Crystal  Space group  Case  Theory  G₀W₀ ionization energy (IE) of the lowest-energy facet [eV]  G0W0 electron affinity [eV]
ilmenite-type TiSnO₃  R-3, No. 148  (0001) surface plane  band alignment in G0W0 (on r2SCAN's bands)  5.44  2.91
monoclinic CdW₂O₂S₅  C2, No. 5  (100) surface plane  band alignment in G0W0 (on r2SCAN's bands)  7.94  5.12
rhombohedral ArTl₂BaO₂  R-3m, No. 166  (0001) surface plane  band alignment in G0W0 (on r2SCAN's bands)  5.97  2.47